Relaxed structures from a DFT study of Be on Ge's site in Ge4SeS3 (P-1)

They can include metastable forms and reference structures, such as a clean host or a free molecule. Learned potentials proposed many of the starting structures, and made any amorphous part.

A periodic cell (BeGe31S24Se8), relaxed in r2SCAN+rVV10:
64
Lattice="2.3529 -11.3034 -0.0003 -11.5463 -0.0593 -0.0006 -3.515 2.8268 -10.6645" pbc="T T T"
Ge -6.844 -7.434 -9.397
Ge -1.07 -7.44 -9.426
Ge -4.578 -4.613 -9.383
Ge -8.009 -1.778 -9.415
Ge -2.244 -1.722 -9.399
Ge -5.694 1.025 -9.352
Ge -10.25 -4.642 -9.349
Ge -11.46 0.993 -9.328
S -9.208 -7.889 -9.057
S -3.437 -7.852 -9.093
S -12.644 -5.077 -9.104
S -10.382 -2.233 -9.085
S -4.625 -2.182 -9.079
S -8.083 0.637 -9.059
S -6.947 -5.009 -9.037
S -13.856 0.617 -9.026
Be -2.062 -4.31 -7.494
S -9.775 -5.04 -6.988
S -3.898 -5.005 -7.022
S -10.932 0.572 -6.985
S -5.171 0.647 -6.989
Se -6.317 -7.795 -6.917
Se -0.59 -7.727 -6.917
Se -1.725 -2.258 -6.897
Se -7.521 -2.141 -6.917
Ge -9.614 -7.445 -6.695
Ge -3.778 -7.409 -6.73
Ge -7.408 -4.667 -6.66
Ge -10.768 -1.854 -6.717
Ge -5.003 -1.761 -6.696
Ge -8.556 0.977 -6.683
Ge -2.8 1.039 -6.659
Ge -9.919 -9.557 -3.955
Ge -4.146 -9.514 -3.96
Ge -11.088 -3.898 -3.953
Ge -7.699 -6.768 -3.947
Ge -1.925 -6.73 -3.947
Ge -5.292 -3.86 -3.946
Ge -8.861 -1.125 -3.95
Ge -3.083 -1.121 -3.941
S -7.548 -9.173 -3.656
S -1.77 -9.134 -3.662
Se -10.951 -6.432 -3.731
Se -5.181 -6.383 -3.738
S -8.713 -3.529 -3.652
Se -12.123 -0.784 -3.732
Se -6.355 -0.732 -3.724
S -2.923 -3.511 -3.628
S -4.63 -9.166 -1.592
S 1.146 -9.145 -1.591
S -8.076 -6.349 -1.577
S -2.312 -6.329 -1.57
S -5.797 -3.519 -1.58
S -0.004 -3.498 -1.581
S -9.254 -0.696 -1.579
S -3.485 -0.669 -1.576
Ge -7.018 -9.577 -1.299
Ge -1.242 -9.55 -1.304
Ge -8.188 -3.926 -1.292
Ge -2.401 -3.903 -1.274
Ge -10.455 -6.783 -1.239
Ge -4.695 -6.75 -1.244
Ge -11.625 -1.134 -1.238
Ge -5.858 -1.101 -1.228

A periodic cell (BeGe31S24Se8, charge -2), relaxed in r2SCAN+rVV10:
64
Lattice="2.3529 -11.3034 -0.0003 -11.5463 -0.0593 -0.0006 -3.515 2.8268 -10.6645" pbc="T T T"
Ge -12.612 -7.456 -9.554
Ge -10.302 -4.65 -9.519
Ge -6.792 -7.453 -9.372
Ge -8.039 -1.78 -9.417
Ge -5.69 1.08 -9.372
S -12.663 -5.065 -9.279
Ge -11.426 0.962 -9.326
Ge -2.176 -1.889 -9.215
S -9.171 -7.915 -9.065
S -3.428 -7.817 -9.077
Ge -4.357 -4.669 -9.096
S -10.41 -2.234 -9.082
S -6.797 -5.029 -9.022
S -4.565 -2.245 -9.017
S -13.806 0.505 -9.027
S -8.078 0.645 -9.047
S -9.793 -5.043 -7.119
Se -0.598 -7.703 -7.025
S -10.916 0.559 -6.979
S -5.146 0.641 -7.006
Se -6.289 -7.812 -6.896
Se -7.51 -2.161 -6.922
Ge -9.647 -7.406 -6.687
S -3.882 -5.013 -6.739
Ge -7.437 -4.698 -6.695
Se -1.702 -2.235 -6.734
Ge -4.996 -1.759 -6.676
Ge -8.557 0.969 -6.663
Ge -2.775 1.054 -6.69
Ge -3.708 -7.417 -6.592
Ge -10.746 -1.895 -6.647
Be -2.356 -4.103 -5.486
Ge -1.766 -6.291 -4.314
Ge -11.479 -4.102 -4.271
Ge -9.901 -9.511 -3.982
Ge -3.93 -9.478 -3.978
Ge -7.737 -6.803 -3.962
Ge -8.859 -1.279 -3.952
Ge -5.679 -3.764 -3.947
Ge -3.268 -0.766 -3.934
Se -10.925 -6.431 -3.79
Se -5.269 -6.31 -3.77
Se -12.221 -0.722 -3.776
S -1.598 -9.309 -3.673
S -7.499 -9.21 -3.699
S -8.562 -3.597 -3.65
S -3.247 -3.284 -3.718
Se -6.368 -0.718 -3.702
S -2.326 -6.187 -1.887
S -0.17 -3.532 -1.842
S 1.225 -9.239 -1.594
S -4.551 -9.144 -1.639
S -8.01 -6.372 -1.571
S -9.278 -0.744 -1.611
S -5.828 -3.512 -1.534
S -3.489 -0.682 -1.512
Ge -6.96 -9.609 -1.369
Ge -1.215 -9.526 -1.353
Ge -4.624 -6.703 -1.356
Ge -2.505 -3.852 -1.424
Ge -8.252 -3.923 -1.344
Ge -0.147 -1.144 -1.339
Ge -5.874 -1.092 -1.201
Ge -10.229 -6.975 -0.844

A periodic cell (BeGe31S24Se8), relaxed in r2SCAN+rVV10:
64
Lattice="2.3529 -11.3034 -0.0003 -11.5463 -0.0593 -0.0006 -3.515 2.8268 -10.6645" pbc="T T T"
Ge -6.864 -7.439 -9.452
Ge -2.259 -1.727 -9.454
Ge -10.294 -4.7 -9.368
Ge -4.515 -4.612 -9.368
Ge -8.017 -1.792 -9.449
Ge -11.459 1.004 -9.395
Ge -5.621 1.057 -9.368
S -9.232 -7.882 -9.095
S -3.346 -7.808 -9.089
S -12.694 -5.116 -9.082
S -6.911 -5.019 -9.083
S -10.399 -2.259 -9.109
S -4.633 -2.183 -9.101
S -13.856 0.636 -9.101
S -8.037 0.641 -9.101
Be -1.523 -7.014 -8.69
Se -6.359 -7.806 -6.959
S -9.754 -5.056 -7.014
S -3.999 -5.003 -6.99
Se -1.768 -2.087 -6.963
S -10.908 0.586 -7.044
S -5.148 0.637 -7.014
Se -0.549 -7.783 -6.939
Se -7.526 -2.149 -6.948
Ge -9.588 -7.447 -6.727
Ge -3.87 -7.417 -6.696
Ge -7.382 -4.672 -6.716
Ge -1.628 -4.592 -6.689
Ge -10.783 -1.811 -6.746
Ge -5.011 -1.769 -6.73
Ge -8.539 0.971 -6.741
Ge -2.782 0.998 -6.725
Ge -9.9 -9.554 -3.998
Ge -4.147 -9.518 -3.968
Ge -7.691 -6.781 -3.958
Ge -1.92 -6.735 -3.955
Ge -11.077 -3.912 -3.973
Ge -5.317 -3.864 -3.974
Ge -8.847 -1.147 -3.991
Ge -3.086 -1.092 -3.977
Se -12.118 -0.78 -3.766
Se -6.34 -0.742 -3.759
S -7.523 -9.183 -3.674
S -1.78 -9.136 -3.669
Se -10.947 -6.432 -3.735
Se -5.177 -6.39 -3.745
S -8.701 -3.548 -3.673
S -2.942 -3.493 -3.669
S -4.643 -9.185 -1.6
S 1.166 -9.163 -1.634
S -8.068 -6.371 -1.584
S -2.308 -6.317 -1.579
S -5.786 -3.528 -1.601
S -0.016 -3.48 -1.604
S -9.231 -0.724 -1.632
S -3.465 -0.666 -1.606
Ge -7.033 -9.609 -1.315
Ge -1.21 -9.551 -1.319
Ge -8.178 -3.944 -1.31
Ge -2.406 -3.896 -1.308
Ge -11.623 -1.123 -1.274
Ge -5.842 -1.104 -1.263
Ge -10.446 -6.814 -1.25
Ge -4.683 -6.761 -1.249

A periodic cell (BeGe31S24Se8, charge +2), relaxed in r2SCAN+rVV10:
64
Lattice="2.3529 -11.3034 -0.0003 -11.5463 -0.0593 -0.0006 -3.515 2.8268 -10.6645" pbc="T T T"
Ge -6.972 -7.375 -9.655
Ge -2.337 -1.657 -9.6
Ge -4.825 -4.362 -9.535
Ge -7.947 -1.871 -9.425
Ge -5.541 0.598 -9.375
Ge -11.431 0.978 -9.416
Ge -9.862 -4.709 -9.302
S -9.265 -7.92 -9.083
S -2.892 -7.247 -9.112
S -1.566 -5.563 -9.097
S -7.197 -4.946 -9.078
S -10.291 -2.373 -9.103
S -4.759 -1.929 -9.066
S -7.917 0.532 -9.131
S -13.828 0.672 -9.09
Be -1.005 -7.374 -8.455
Se -6.238 -7.815 -7.183
S -4.267 -4.79 -7.057
Se -1.743 -2.177 -7.12
S -10.825 0.532 -7.086
S -5.128 0.754 -6.992
S -9.82 -5.11 -6.937
Se -7.554 -2.143 -6.882
Ge -8.44 0.967 -6.777
Ge -9.383 -7.514 -6.668
Ge -3.898 -7.132 -6.677
Ge -1.909 -4.611 -6.652
Ge -10.757 -1.878 -6.742
Ge -2.701 0.831 -6.686
Se -0.315 -7.946 -6.612
Ge -7.439 -4.657 -6.583
Ge -5.076 -1.664 -6.555
Ge -9.851 -9.587 -4.059
Ge -4.166 -9.488 -3.962
Ge -11.096 -3.914 -3.963
Ge -8.871 -1.133 -3.974
Ge -7.724 -6.792 -3.941
Ge -1.914 -6.736 -3.912
Ge -5.352 -3.832 -3.945
Ge -3.072 -1.06 -3.944
Se -5.204 -6.362 -3.765
Se -12.098 -0.807 -3.793
Se -6.349 -0.707 -3.763
S -7.493 -9.19 -3.706
Se -10.954 -6.433 -3.682
S -8.725 -3.548 -3.664
S -2.964 -3.474 -3.664
S -1.8 -9.129 -3.642
S 1.179 -9.188 -1.719
S -4.671 -9.152 -1.593
S -8.091 -6.389 -1.564
S -5.809 -3.515 -1.592
S -0.038 -3.482 -1.591
S -9.24 -0.721 -1.629
S -3.462 -0.65 -1.577
S -2.353 -6.289 -1.522
Ge -7.078 -9.6 -1.337
Ge -1.182 -9.541 -1.349
Ge -10.455 -6.861 -1.26
Ge -4.744 -6.733 -1.291
Ge -8.203 -3.959 -1.316
Ge -2.426 -3.854 -1.337
Ge -11.64 -1.096 -1.289
Ge -5.844 -1.09 -1.276

A periodic cell (BeGe31S24Se8, charge -2), relaxed in r2SCAN+rVV10:
64
Lattice="2.3529 -11.3034 -0.0003 -11.5463 -0.0593 -0.0006 -3.515 2.8268 -10.6645" pbc="T T T"
Be -1.71 -6.862 -10.389
Ge -10.26 -4.719 -9.451
Ge -8.019 -1.802 -9.459
Ge -5.607 1.017 -9.466
Ge -6.872 -7.47 -9.432
Ge -4.508 -4.637 -9.39
Ge -2.238 -1.724 -9.425
S -3.33 -7.856 -9.295
S -12.658 -5.14 -9.292
Ge -11.476 1.005 -9.339
S -6.896 -5.033 -9.065
S -10.386 -2.255 -9.101
S -4.607 -2.218 -9.07
S -8.06 0.617 -9.11
S -9.236 -7.883 -9.045
S -13.856 0.625 -9.027
S -3.908 -5.081 -7.071
Se -6.26 -7.847 -6.966
S -9.77 -5.068 -7.029
Se -1.709 -2.206 -6.962
S -10.916 0.589 -6.984
S -5.151 0.656 -7.033
Se -0.547 -7.809 -6.923
Ge -3.678 -7.49 -6.929
Ge -1.518 -4.78 -6.911
Se -7.502 -2.177 -6.945
Ge -9.643 -7.472 -6.653
Ge -7.41 -4.704 -6.7
Ge -10.763 -1.823 -6.74
Ge -5.003 -1.732 -6.703
Ge -8.52 0.942 -6.742
Ge -2.779 1.04 -6.627
Ge -1.789 -6.845 -4.184
Ge -9.997 -9.485 -3.872
Ge -4.134 -9.498 -3.928
Ge -7.702 -6.797 -3.869
Ge -5.262 -3.898 -3.932
Ge -11.141 -3.845 -3.906
Ge -8.924 -1.055 -3.882
Ge -3.058 -1.095 -3.871
Se -10.879 -6.408 -3.816
S -1.705 -9.222 -3.739
Se -5.165 -6.423 -3.724
S -8.742 -3.454 -3.665
Se -6.401 -0.738 -3.738
S -2.895 -3.512 -3.623
Se -12.138 -0.661 -3.465
S -7.671 -9.172 -3.388
S -2.233 -6.385 -1.7
S -4.436 -9.218 -1.61
S -8.151 -6.246 -1.557
S 0.055 -3.672 -1.575
S -5.789 -3.529 -1.589
S -3.565 -0.639 -1.555
S 0.909 -8.928 -1.542
S -9.215 -0.7 -1.448
Ge -1.512 -9.464 -1.335
Ge -4.565 -6.888 -1.271
Ge 0.93 -6.408 -1.274
Ge -2.273 -3.998 -1.294
Ge -8.193 -3.856 -1.313
Ge -5.896 -1.107 -1.24
Ge -7.384 -9.744 -0.967
Ge -11.526 -0.724 -0.909

A periodic cell (BeGe31S24Se8), relaxed in r2SCAN+rVV10:
64
Lattice="2.3529 -11.3034 -0.0003 -11.5463 -0.0593 -0.0006 -3.515 2.8268 -10.6645" pbc="T T T"
Ge -6.83 -7.406 -9.413
Ge -1.106 -7.406 -9.408
Ge -10.31 -4.638 -9.353
Ge -8.034 -1.766 -9.424
Ge -2.258 -1.755 -9.425
Ge -11.467 1.024 -9.369
Ge -5.701 1.065 -9.355
Ge -4.532 -4.62 -9.344
S -9.206 -7.852 -9.081
S -3.465 -7.828 -9.053
S -12.704 -5.047 -9.062
S -10.409 -2.211 -9.084
S -4.632 -2.196 -9.081
S -13.857 0.606 -9.077
S -8.093 0.656 -9.076
S -6.938 -4.989 -9.03
S -9.788 -5.032 -6.992
S -4 -5.003 -6.988
S -10.941 0.615 -7.009
S -5.165 0.644 -7.006
Se -6.365 -7.788 -6.918
Se -0.572 -7.777 -6.919
Se -7.539 -2.125 -6.924
Se -1.756 -2.121 -6.928
Ge -9.612 -7.436 -6.708
Ge -3.849 -7.409 -6.683
Ge -7.417 -4.648 -6.672
Ge -1.624 -4.644 -6.694
Ge -10.789 -1.788 -6.713
Ge -5.024 -1.756 -6.709
Ge -8.568 0.989 -6.705
Ge -2.788 1.004 -6.704
Ge -9.883 -9.535 -3.979
Ge -4.167 -9.516 -3.958
Ge -11.098 -3.883 -3.958
Ge -3.082 -1.152 -3.973
Ge -8.88 -1.114 -3.95
Ge -7.717 -6.76 -3.922
Ge -1.925 -6.731 -3.93
Ge -5.322 -3.851 -3.941
Se -12.121 -0.771 -3.756
Se -10.971 -6.41 -3.741
Se -5.211 -6.367 -3.709
S -8.723 -3.515 -3.652
Se -6.37 -0.723 -3.741
S -7.534 -9.164 -3.629
S -1.795 -9.134 -3.63
S -2.93 -3.533 -3.636
Be -0.803 -9.918 -2.058
S -4.622 -9.163 -1.593
S 1.04 -9.168 -1.607
S -8.129 -6.345 -1.563
S -2.313 -6.339 -1.555
S -5.801 -3.479 -1.58
S -0.02 -3.495 -1.586
S -9.257 -0.692 -1.579
S -3.475 -0.58 -1.594
Ge -7 -9.574 -1.271
Ge 1.016 -6.737 -1.254
Ge -8.199 -3.909 -1.289
Ge -2.413 -3.915 -1.275
Ge -5.85 -1.037 -1.253
Ge -4.694 -6.748 -1.223
Ge -11.636 -1.129 -1.244

A periodic cell (BeGe31S24Se8, charge +2), relaxed in r2SCAN+rVV10:
64
Lattice="2.3529 -11.3034 -0.0003 -11.5463 -0.0593 -0.0006 -3.515 2.8268 -10.6645" pbc="T T T"
S -3.536 -7.732 -9.456
Ge -6.834 -7.352 -9.464
Ge -1.158 -7.272 -9.52
Ge -2.304 -1.735 -9.454
Ge -10.406 -4.58 -9.368
Ge -4.598 -4.551 -9.355
Ge -8.058 -1.76 -9.421
Ge -11.524 1.035 -9.444
Ge -5.711 1.076 -9.448
S -9.254 -7.829 -9.213
S -12.799 -4.952 -9.085
S -7.021 -4.951 -9.099
S -10.445 -2.176 -9.101
S -4.669 -2.119 -9.092
S -13.877 0.656 -9.115
S -8.102 0.667 -9.085
S -5.203 0.781 -7.075
Se -6.462 -7.758 -6.958
Se -0.736 -7.708 -7.046
S -9.878 -4.99 -7.025
S -4.161 -4.833 -6.96
Se -1.785 -2.064 -6.958
S -10.882 0.626 -6.979
Se -7.558 -2.113 -6.943
Ge -9.782 -7.366 -6.812
Ge -2.851 1.101 -6.782
Ge -7.478 -4.642 -6.718
Ge -1.76 -4.583 -6.682
Ge -10.811 -1.833 -6.721
Ge -5.048 -1.654 -6.73
Ge -8.478 1.038 -6.742
Ge -4.151 -7.108 -6.119
Ge -9.464 -9.795 -4.651
Ge -4.692 -9.457 -3.969
Ge -7.704 -6.893 -3.981
Ge -11.218 -3.885 -4.001
Ge -5.363 -3.745 -4.044
Ge -8.879 -1.191 -3.954
Ge -3.037 -1.086 -3.955
Se -5.223 -6.28 -3.761
Se -12.023 -0.871 -3.842
Se -6.385 -0.572 -3.787
Se -11.063 -6.427 -3.741
S -8.806 -3.593 -3.712
S -2.97 -3.535 -3.73
S -7.257 -9.284 -3.627
Ge -1.849 -7.177 -3.552
S -0.953 -9.239 -2.503
S 1.066 -9.153 -1.952
S -5.865 -3.472 -1.673
S -4.453 -9.14 -1.592
S -8.081 -6.397 -1.631
S -0.091 -3.472 -1.615
S -3.36 -0.986 -1.538
S -9.148 -0.839 -1.541
S -2.332 -6.259 -1.437
Ge -8.242 -3.937 -1.371
Ge -10.44 -6.768 -1.26
Ge -2.516 -3.794 -1.33
Ge -11.56 -1.143 -1.299
Ge -5.813 -1.073 -1.292
Ge -4.641 -6.748 -1.13
Ge -6.782 -9.758 -0.96
Be -0.365 -10.461 -0.836

A periodic cell (BeGe31S24Se8, charge -2), relaxed in r2SCAN+rVV10 with forces of up to 0.13 eV/Å left:
64
Lattice="2.3529 -11.3034 -0.0003 -11.5463 -0.0593 -0.0006 -3.515 2.8268 -10.6645" pbc="T T T"
Ge -6.462 -7.06 -10.377
Ge -4.67 -4.761 -9.936
Ge -8.04 -1.77 -9.381
Ge -2.351 -1.712 -9.375
Ge -1.116 -7.444 -9.314
S -6.912 -4.986 -9.268
Ge -10.298 -4.677 -9.326
Ge -5.716 1.043 -9.302
Ge -11.546 1.114 -9.333
S -9.396 -7.869 -9.107
S -10.414 -2.236 -9.069
S -4.679 -2.06 -9.12
S -3.5 -7.848 -8.983
S -12.665 -5.062 -9.036
S -13.929 0.631 -9.01
S -8.109 0.623 -9.044
S -4.022 -5.047 -7.105
S -9.694 -5.094 -7.004
S -10.982 0.634 -6.982
Se -6.408 -7.785 -6.942
Se -7.523 -2.233 -6.925
Se -1.793 -2.127 -6.898
S -5.234 0.639 -6.937
Se -0.659 -7.755 -6.82
Ge -9.622 -7.523 -6.804
Ge -7.304 -4.788 -6.813
Ge -5.01 -1.797 -6.792
Ge -1.73 -4.683 -6.684
Ge -10.831 -1.764 -6.714
Ge -8.612 1.07 -6.653
Ge -3.949 -7.381 -6.614
Ge -2.871 1.02 -6.645
Ge -7.619 -6.832 -3.99
Ge -5.292 -3.875 -3.954
Ge -9.928 -9.507 -3.853
Ge -4.071 -9.501 -3.944
Ge -1.891 -6.765 -3.907
Ge -11.082 -3.879 -3.949
Ge -8.863 -1.102 -3.942
Ge -3.121 -1.058 -3.887
Se -10.934 -6.399 -3.706
Se -5.132 -6.397 -3.661
Se -12.149 -0.737 -3.689
Se -6.355 -0.722 -3.706
S -8.715 -3.511 -3.627
S -2.942 -3.475 -3.594
S -7.541 -9.196 -3.516
S -1.761 -9.125 -3.461
S -8.073 -6.359 -1.582
S -5.775 -3.552 -1.578
S -0.02 -3.464 -1.572
Be -1.067 -9.685 -1.504
S -4.595 -9.131 -1.52
S 1.017 -9.136 -1.515
S -2.294 -6.269 -1.506
S -9.264 -0.708 -1.549
S -3.503 -0.55 -1.537
Ge -8.174 -3.939 -1.256
Ge -10.435 -6.774 -1.213
Ge -2.397 -3.828 -1.215
Ge -11.643 -1.109 -1.196
Ge -5.857 -1.117 -1.19
Ge -7.003 -9.62 -1.116
Ge -4.683 -6.663 -1.127

A periodic cell (BeGe31S24Se8, charge -2), relaxed in r2SCAN+rVV10 with forces of up to 0.16 eV/Å left:
64
Lattice="2.3529 -11.3034 -0.0003 -11.5463 -0.0593 -0.0006 -3.515 2.8268 -10.6645" pbc="T T T"
Ge -6.251 -6.991 -10.625
Ge -1.152 -7.433 -9.38
Ge -10.265 -4.691 -9.361
Ge -4.441 -4.583 -9.435
Ge -8.029 -1.786 -9.446
Ge -2.287 -1.706 -9.439
Ge -11.57 1.112 -9.423
Ge -5.767 1.069 -9.368
S -6.766 -5.019 -9.265
S -9.414 -7.877 -9.194
S -12.66 -5.064 -9.066
S -10.392 -2.253 -9.095
S -4.631 -2.136 -9.101
S -13.96 0.615 -9.061
S -8.143 0.625 -9.091
S -3.574 -7.83 -9.046
S -9.686 -5.122 -7.046
S -3.987 -5.021 -7.011
Se -7.515 -2.262 -6.977
Se -1.762 -2.121 -6.951
S -11.002 0.629 -7.047
S -5.255 0.632 -7.002
Se -6.426 -7.814 -6.906
Se -0.672 -7.765 -6.894
Ge -9.621 -7.552 -6.891
Ge -7.288 -4.847 -6.874
Ge -3.951 -7.448 -6.66
Ge -1.633 -4.653 -6.704
Ge -10.811 -1.753 -6.742
Ge -5.044 -1.776 -6.741
Ge -8.643 1.029 -6.684
Ge -2.884 1.018 -6.685
Ge -7.616 -6.922 -4.1
Ge -4.11 -9.537 -3.955
Ge -1.941 -6.729 -3.955
Ge -11.078 -3.883 -3.961
Ge -9.898 -9.528 -3.916
Ge -5.363 -3.875 -3.942
Ge -8.859 -1.134 -3.944
Ge -3.167 -1.051 -3.936
Se -10.976 -6.4 -3.749
Se -5.154 -6.421 -3.739
S -8.71 -3.546 -3.652
S -2.984 -3.46 -3.683
Se -12.181 -0.755 -3.742
Se -6.372 -0.743 -3.652
S -7.52 -9.261 -3.554
S -1.78 -9.118 -3.584
Be -1.037 -9.687 -1.699
S -4.586 -9.133 -1.555
S 1.001 -9.149 -1.592
S -8.108 -6.419 -1.641
S -2.348 -6.237 -1.588
S -5.757 -3.647 -1.58
S -0.055 -3.476 -1.601
S -9.281 -0.748 -1.56
S -3.499 -0.554 -1.589
Ge -10.481 -6.805 -1.264
Ge -8.152 -4.027 -1.291
Ge -2.459 -3.84 -1.331
Ge -4.724 -6.633 -1.234
Ge -0.126 -1.062 -1.247
Ge -6.969 -9.654 -1.126
Ge -5.831 -1.078 -1.057

A periodic cell (BeGe71S54Se18), relaxed in r2SCAN+rVV10:
144
Lattice="6.8548 8.5378 -10.6638 6.9353 8.5062 10.6651 10.3842 -8.4173 -10.6642" pbc="T T T"
Se 17.816 0.815 -17.595
Ge 14.552 1.179 -17.372
Ge 14.236 -0.907 -14.617
Ge 16.485 1.869 -14.607
Ge 13.075 4.752 -14.624
Ge 18.85 4.787 -14.623
Se 14.391 -3.423 -14.405
Se 13.211 2.228 -14.39
Se 18.983 2.255 -14.408
S 16.605 -0.534 -14.294
S 15.449 5.095 -14.313
S 21.221 5.136 -14.319
S 13.767 -0.593 -12.252
S 12.582 5.062 -12.253
S 18.361 5.081 -12.251
S 11.488 -3.411 -12.242
S 10.302 2.246 -12.243
S 16.085 2.264 -12.245
Ge 10.191 4.669 -11.962
Ge 11.381 -0.987 -11.949
Ge 13.711 1.824 -11.911
Ge 15.97 4.684 -11.95
Ge 12.531 7.478 -11.896
Ge 18.303 7.5 -11.899
Ge 10.483 -7.33 -9.421
Ge 12.82 -4.508 -9.363
Ge 9.3 -1.677 -9.417
Ge 15.086 -1.637 -9.406
Ge 11.635 1.143 -9.356
Ge 8.124 3.974 -9.428
Ge 13.9 4 -9.416
Ge 19.675 4.023 -9.423
Ge 10.456 6.796 -9.365
Ge 16.225 6.827 -9.363
Ge 22.002 6.849 -9.362
Ge 17.394 1.163 -9.349
S 10.429 -4.91 -9.071
S 12.714 -2.082 -9.079
S 9.244 0.739 -9.068
S 11.523 3.566 -9.075
S 17.299 3.582 -9.078
S 8.068 6.389 -9.077
S 13.837 6.419 -9.07
S 19.612 6.442 -9.073
S 10.349 9.22 -9.082
S 16.125 9.248 -9.077
S 21.897 9.273 -9.074
S 14.999 0.781 -9.039
S 7.563 -4.954 -7
S 6.374 0.7 -7.006
S 12.143 0.731 -6.992
S 5.204 6.348 -7.003
S 10.979 6.382 -7.004
S 16.751 6.402 -7.005
Se 9.794 -2.071 -6.931
Se 15.561 -2.033 -6.923
Se 8.606 3.58 -6.936
Se 14.376 3.626 -6.921
Se 20.154 3.639 -6.933
Se 13.202 9.277 -6.93
Se 18.978 9.291 -6.928
Ge 9.937 -4.597 -6.703
Ge 6.52 -1.702 -6.708
Ge 12.301 -1.673 -6.71
Ge 8.747 1.053 -6.702
Ge 14.513 1.1 -6.679
Ge 5.342 3.943 -6.721
Ge 11.115 3.978 -6.709
Ge 16.888 3.999 -6.71
Ge 7.577 6.704 -6.709
Ge 13.35 6.748 -6.704
Ge 19.122 6.762 -6.705
Ge 9.941 9.627 -6.716
Ge 15.711 9.657 -6.709
Ge 10.822 1.883 -3.957
Ge 16.595 1.92 -3.954
Ge 7.29 4.575 -3.982
Ge 9.685 7.544 -3.987
Ge 14.231 13.227 -3.952
Ge 8.462 -1.04 -3.943
Ge 14.232 -0.996 -3.947
Ge 5.049 1.866 -3.947
Ge 13.054 4.654 -3.947
Ge 18.816 4.683 -3.944
Ge 15.416 7.571 -3.95
Ge 11.866 10.305 -3.934
Ge 17.641 10.334 -3.944
Se 9.798 5.007 -3.753
Se 5.19 -0.657 -3.718
Se 10.969 -0.644 -3.725
S 13.194 2.249 -3.656
S 18.967 2.282 -3.652
Se 15.564 5.043 -3.726
Se 14.371 10.698 -3.72
S 16.604 13.587 -3.655
S 7.431 2.195 -3.646
S 12.034 7.897 -3.644
S 17.787 7.932 -3.646
Be 7.205 7.094 -2.051
S 2.279 -0.636 -1.577
S 8.052 -0.624 -1.574
S 13.822 -0.591 -1.579
S 4.57 2.218 -1.584
S 10.339 2.201 -1.588
S 16.106 2.241 -1.585
S 6.883 5.126 -1.605
S 12.646 5.056 -1.58
S 9.061 7.825 -1.612
S 14.929 7.892 -1.579
S 11.425 10.696 -1.575
S 13.739 13.54 -1.585
Ge 2.181 1.794 -1.293
Ge 7.954 1.794 -1.285
Ge 13.717 1.833 -1.296
Ge 10.267 4.621 -1.252
Ge 4.509 4.661 -1.261
Ge 12.545 7.476 -1.286
Ge 9.025 10.251 -1.264
Ge 11.345 13.124 -1.295
Ge 16.047 4.657 -1.235
Ge 14.863 10.31 -1.234
Ge 13.691 15.961 -1.236
Ge 5.868 1.128 1.24
Ge 11.645 1.149 1.248
Ge 8.197 3.955 1.307
Ge 13.972 3.963 1.308
Ge 10.445 6.793 1.25
Ge 12.784 9.615 1.297
S 5.81 3.546 1.592
S 11.583 3.564 1.598
S 8.08 6.366 1.605
S 13.862 6.386 1.59
S 10.395 9.21 1.591
S 12.684 12.039 1.579
S 2.949 3.493 3.66
S 8.72 3.52 3.665
Se 10.952 6.409 3.738
S 7.54 9.173 3.667
Ge 5.319 3.856 3.963
Ge 11.091 3.882 3.967
Ge 7.688 6.766 3.969
Ge 9.912 9.53 3.962
Ge 9.616 7.454 6.723
Se 6.356 7.81 6.937
